## decomposition of surface-bound MoOCl3 to surface-bound MoOCl2 and Cl on Mo(110) with 14.3 coadsorbed Al atoms per nm², 1.12 nm² cell
harmonic transition-state theory on RPBE//rev-vdW-DF2 results
remark: it may split as it lands; may be too fast, as any rise to the separated fragments isn't counted
log10 of the forward rate constant in s⁻¹ at 200 °C: 11.7
log10 of the forward rate constant in s⁻¹ at 300 °C: 11.9
log10 of the forward rate constant in s⁻¹ at 400 °C: 12.1

## reaction Ru(Me-amd)* + H* → Ru* + HMe-amd* on Al/Ru-terminated RuAl(110), HMe-amd: N,N'-dimethylacetamidine, Me-amd: N,N'-dimethylacetamidinate
harmonic transition-state theory on RPBE//rev-vdW-DF2 results
remark: the saddle is only one stage's, and another may be higher; DFT didn't follow the whole path
log10 of the forward rate constant in s⁻¹ at 200 °C, per site at unit coverages: -13.9
log10 of the forward rate constant in s⁻¹ at 300 °C, per site at unit coverages: -9.5
log10 of the forward rate constant in s⁻¹ at 400 °C, per site at unit coverages: -6.4
log10 of the reverse rate coefficient in s⁻¹ per surface site at 300 °C, for unit coverages of the reacting species: 4.4

## RhH(PF3)4* dissociation to Rh(PF3)4* + H* on PF3/Rh(111) with 1.9 PF3 species/nm², 1.57 nm² cell
harmonic transition-state theory on rev-vdW-DF2 results
remark: this method missed its lab check on clean surfaces' barriers; may be too fast, as any rise to the separated fragments isn't counted
log10 of the forward rate constant in s⁻¹ at 200 °C: 12.1
log10 of the forward rate constant in s⁻¹ at 300 °C: 12.3
log10 of the forward rate constant in s⁻¹ at 400 °C: 12.4
log10 of the probability of reaction per impinging gas molecule at 300 °C, provided the layer does not block it: 0.0